{"formula": "cubic V2SiO4", "sg": "Fd-3m, No. 227", "xc": "Boltzmann equation in r2SCAN+U", "remark": "without scattering by spins", "ratio of maximum to minimum directional lattice thermal conductivity at room temperature from the Boltzmann transport equation with r2SCAN+U": 1.00, "lattice thermal conductivity along the least conductive direction at room temperature (BTE, r2SCAN+U) [W/(m K)]": 39.59, "r2SCAN+U BTE lattice thermal conductivity κ_lat at room temperature, averaged over x, y and z [W/(m K)]": 39.59}
{"formula": "monoclinic Sr2MnMoO6", "xc": "Boltzmann equation in r2SCAN+U", "remark": "without scattering by spins", "ratio of maximum to minimum directional lattice thermal conductivity at room temperature from the Boltzmann transport equation with r2SCAN+U": 1.13, "lattice thermal conductivity along the least conductive direction at room temperature (BTE, r2SCAN+U) [W/(m K)]": 2.35, "r2SCAN+U direction-averaged lattice thermal conductivity κ_L at room temperature [W/(m K)]": 2.50}